First-principles data

When the elementary step HCOOH* + F* → HCOO* + HF* on Ru(0001) is calculated with r²SCAN+rVV10//rev-vdW-DF2 (remark: the same calculation in rev-vdW-DF2 missed its lab check; a lower minimum lies just before the saddle; the top lies below the separated reactants or products), the barrier height from the separately adsorbed reactants is -0.14 eV.

When the elementary step CH<sub>3</sub>CH<sub>2</sub>C(O)CHCHCHCH* + O* → CH<sub>3</sub>CH<sub>2</sub>C(O)CHCHCCH* + OH* on Mo(110) is calculated with rev-vdW-DF2 (remark: this method missed its lab check), the barrier height from the separately adsorbed reactants is 1.58 eV.